DFT results

Formula	Space group	Method	Result
Mg₂HfZn₉	R3̄m, no. 166	r²SCAN	orbital-resolved DOS at EF for Hf 5d (eV⁻¹ per Hf atom) 1.75; orbital-resolved DOS at EF for Zn 3d (eV⁻¹ per Zn atom) 0.010
TeSe₂	P2₁/c, no. 14	HSE	computed Eg^dir 1.46 eV; computed fundamental gap including spin–orbit effects 1.31 eV; computed Eg^dir (with SOC) 1.42 eV
K2PrI5	Pnma	r2SCAN+rVV10	ΔE(VB1–VB2) 0.00 eV
Ag₄Ni₂F₉	C2/c, no. 15	r2SCAN+U	formation energy from the elements -1.61 eV atom⁻¹
IrCuAg	P4/nmm	r²SCAN	V/N 14.3 Å³/atom
TiPtCu2	P21/m	r²SCAN	D(EF) 0.65 per eV per atom
La₂InGaSe₅	Cmc2₁, no. 36	r2SCAN+rVV10	unsigned quadrupole coupling constant (QCC) of Ga 13.4 MHz; highest-frequency Ga NQR line 6.86 MHz
LaNi2Al	P63/mmc	r²SCAN	V/N 18.5 Å³/atom
Li₄RhNbO₆	C2, no. 5	r2SCAN shifted to the HSE06 gap	threshold energy for direct absorption of 1 per micrometer 4.04 eV; computed energy difference ΔE (absorption onset minus band gap) 0.18 eV; threshold energy for direct absorption of 10 per micrometer 4.10 eV; coefficient of direct absorption for 589 nm light 0.00 per μm; theoretical maximum power conversion efficiency of a 0.5 μm thick solar cell from direct absorption 0.0 %
ScRhPo	F4̄3m, no. 216	r²SCAN	V/N 22.1 Å³/atom
Nb4AuC2Sb	P-6m2	r²SCAN	ρλ figure of merit along the worst transport axis 44.9 ×10⁻¹⁶ Ω m²
YAgPb	P6̄2m, no. 189	r²SCAN	orbital-resolved DOS at EF for Y 4d (eV⁻¹ per Y atom) 0.27; orbital-resolved DOS at EF for Ag 4d (eV⁻¹ per Ag atom) 0.013; orbital-resolved DOS at EF for Pb 6s (eV⁻¹ per Pb atom) 0.002; orbital-resolved DOS at EF for Pb 6p (eV⁻¹ per Pb atom) 0.079
Gd2ZnO4	C2/m	r2SCAN shifted to the HSE06 gap	589 nm index of refraction with vibration direction approximately normal to (100) 1.96; refractive index at 589 nm for light polarized along b 1.98; refractive index (589 nm, 5° from c) 2.00
HfCo₂Zn	P4/mmm, no. 123	r²SCAN	colour parameter L* 78; a* value 0.00; b* (CIELAB color) 4; C* 4
Li₂CaHfF₈	I4̄, no. 82	HSE	computed Eg^dir 9.52 eV; computed fundamental gap including spin–orbit effects 9.46 eV; computed Eg^dir (with SOC) 9.51 eV
Ag₆Ga₂Al₃	R3̄m, no. 166	r²SCAN	mean Bader basin volume V_Bader of Ag 18.8 Å3; mean Bader basin volume V_Bader of Ga 16.2 Å3; mean Bader basin volume V_Bader of Al 12.9 Å3
HfPdAu	I4mm, no. 107	r²SCAN	modulus of rigidity (G) 66.5 GPa; E-modulus 177 GPa; Poisson's coefficient ν 0.33; density 15.2 g cm⁻³; K 177 GPa; Ranganathan–Ostoja-Starzewski anisotropy index 1.4
SnSb₇	Pm, no. 6	r2SCAN+rVV10	D(EF) 0.26 per eV per atom
TiPt₂Cu	Pmmn, no. 59	r²SCAN	V/N 14.3 Å³/atom
Ca₇V₃N₉	P2₁/m, no. 11	r2SCAN shifted to the HSE06 gap	long-wavelength refractive index 2.64; optical dielectric constant 6.95; real refractive index (589 nm) 2.56; long-wavelength birefringence 0.128; Δn at 589 nm 0.514; threshold energy for direct absorption of 1 per micrometer 1.23 eV
CsRuBr₆	F4̄3m, no. 216	r2SCAN+rVV10	magnetic moment 0.00 μB per atom
C₁₇H₈AgF₃N₂O₃S	P1̄, no. 2	r2SCAN+rVV10	mean Bader basin volume V_Bader of Ag 22.6 Å3; mean Bader basin volume V_Bader of C 10.5 Å3; mean Bader basin volume V_Bader of O 17.5 Å3; mean Bader basin volume V_Bader of N 20.2 Å3; mean Bader basin volume V_Bader of H 6.4 Å3; mean Bader basin volume V_Bader of S 4.7 Å3
Pa₄H₁₅	I4̄3d, no. 220	r²SCAN	formation energy from the elements -0.40 eV atom⁻¹
RhCuAgZn	F4̄3m, no. 216	r²SCAN	absorptive part of the interband relative permittivity at 0.5 eV 35; absorptive part of the interband relative permittivity at 0.75 eV 28; absorptive part of the interband relative permittivity at 1 eV 27; absorptive part of the interband relative permittivity at 1.25 eV 22; absorptive part of the interband relative permittivity at 1.5 eV 20; absorptive part of the interband relative permittivity at 2 eV 15
Rb₄As₂O₇	C2, no. 5	HSE	computed Eg^dir 5.47 eV; computed fundamental gap including spin–orbit effects 5.45 eV
Sr₂PdAu₃As₄	P4̄m2, no. 115	r²SCAN	Pd 4d orbital occupancy per atom 9.4; centre of gravity of the occupied Pd 4d states with respect to the Fermi energy -2.82 eV; Au 5d orbital occupancy per atom 9.6; centre of gravity of the occupied Au 5d states with respect to the Fermi energy -5.19 eV; As 4s orbital occupancy per atom 1.8; centre of gravity of the occupied As 4s states with respect to the Fermi energy -11.25 eV
CaBiAlO4	Cmcm	r2SCAN shifted to the HSE06 gap+SOC	computed energy difference ΔE (absorption onset minus band gap) 0.49 eV; threshold energy for direct absorption of 10 per micrometer 3.16 eV; coefficient of direct absorption for 589 nm light 0.00 per μm; theoretical maximum power conversion efficiency of a 0.5 μm thick solar cell from direct absorption 4.9 %
CaCuAu4Zn2	R-3m	r²SCAN	avg. Bader charge (Ca) 1.46 e; avg. Bader charge (Cu) 0.34 e; avg. Bader charge (Au) -0.72 e; avg. Bader charge (Zn) 0.54 e
Ag₂ZrF₆	P4₂/mnm, no. 136	r²SCAN	ΔE(VB1–VB2) 0.00 eV
SrLaInO₄	Pca2₁, no. 29	r²SCAN	elastic stiffness C11 189 GPa; elastic stiffness C12 92.1 GPa; elastic stiffness C13 107 GPa; elastic stiffness C22 150 GPa; elastic stiffness C23 89.6 GPa; elastic stiffness C33 167 GPa
RbTl₂NpF₈	I4̄m2, no. 119	r²SCAN	density of states effective mass for electrons 9.6 m_0; conduction-band effective DOS at 300 K 7.4e+20 cm⁻³; E(next same-spin CB) − E(lowest CB) 0.33 eV; spin splitting between the conduction band edges 1.39 eV; hole effective mass mh* 5.2 m_0; effective hole mass for density of states calculations 4.5 m_0
Cs₃GeCl₆	P2₁/c, no. 14	r2SCAN+rVV10	V/N 34.7 Å³/atom